Calculated properties

Calculations on the reaction Ir(EtCp)(chd)* → Ir(EtCp)* + chd* on Ir(100) (chd: 1,3-cyclohexadiene) with RPBE//rev-vdW-DF2 (remark: an adsorbed state has a lower form, perhaps behind a barrier; a much lower path may exist; DFT didn't follow the whole path) yield a forward activation barrier from the adsorbed reactant of 3.74 eV.
With RPBE//rev-vdW-DF2, we obtain for the splitting of Ni(CH2CHCH2)2* into Ni(CH2CHCH2)* and CH2CHCH2* on the silicon-terminated (111) face of NiSi2 already carrying 15.6 adsorbed nickel atoms per square nanometer (in-plane cell area 1.15 nm²) (remark: an adsorbed state may be short-lived; an earlier saddle may be higher; the top lies below the separated reactants or products) a forward activation barrier from the adsorbed reactant of -0.14 eV.
With optB88-vdW//rev-vdW-DF2, we obtain for the reaction Ru(EtCp)(dmpd)* → Ru(EtCp)* + dmpd* on Ru(10-15) (dmpd: 2,4-dimethylpentadienyl) (remark: the same calculation in rev-vdW-DF2 missed its lab check) a forward activation barrier from the adsorbed reactant of 0.13 eV and an ETS − E(gas-phase reactant) of -4.04 eV.
With r2SCAN+rVV10//rev-vdW-DF2, we obtain for the reaction Al(CH3CH(CH2)CH3)Cl* → Al(CH3CH(CH2)CH3)* + Cl* on Al/Cu-terminated θ-CuAl2(101) (remark: the same calculation in rev-vdW-DF2 missed its lab check) a forward activation barrier from the adsorbed reactant of 0.23 eV.
Calculations on the surface reaction N2H4(ads) → 2 NH2(ads) on Mo(321) with CO preadsorbed at a coverage of 9.0 nm⁻² (in-plane cell area 1.11 nm²) with rev-vdW-DF2 (remark: this method missed its lab check on clean surfaces' barriers; the layer rearranges into a lower form than its reference; the layer has a lower arrangement that the search missed; counts from the reactant's rearranged layer; the search may have missed a lower arrangement of the layer) yield a forward activation barrier from the adsorbed reactant of 0.43 eV.
Calculations on the reaction Rh(cyclo[CCH2CH2CHCHCH2CH2CH])(acac)* → Rh(acac)* + cyclo[CCH2CH2CHCHCH2CH2CH]* on Rh(100) (acac: acetylacetonate) with optB88-vdW//rev-vdW-DF2 (remark: the same calculation in rev-vdW-DF2 missed its lab check; a much lower path may exist; DFT didn't follow the whole path) yield a forward activation barrier from the adsorbed reactant of 1.45 eV.
Calculations on the reaction Al(N(CH3)2)(Cp)* → Al(N(CH3)2)* + (Cp)* on Al-terminated Ni2Al3(10-11) with rev-vdW-DF2 (remark: this method missed its lab check) yield a forward activation barrier from the adsorbed reactant of 0.64 eV.
With optB88-vdW//rev-vdW-DF2, we obtain for the reaction Ta(NH2)Cp2* → Ta(NH2)(Cp)* + (Cp)* on N-terminated ε-TaN(10-11) (remark: the same calculation in rev-vdW-DF2 missed its lab check) a forward activation barrier from the adsorbed reactant of 0.24 eV.